{"formula": "Li2WO4", "sg": "I-42d", "case": "gap: G0W0", "xc": "the Bethe-Salpeter equation (on r²SCAN's bands)", "binding energy of the lowest singlet exciton by the Bethe-Salpeter equation [eV]": 2.672, "height of the first bright exciton above the lowest singlet [meV]": 298, "total oscillator strength of the first bright exciton [per nm³]": 0.26, "best-polarised oscillator strength of the first bright exciton [per nm³]": 0.8, "height of the lowest singlet exciton above the lowest triplet [meV]": 517.7}
{"formula": "molybdenum trioxide", "sg": "Ima2", "xc": "r²SCAN+U", "formation energy [eV per atom]": -1.86, "experimental value": "MoO3 (molybdite, Pnma): formation enthalpy -745.2 kJ/mol (298 K)"}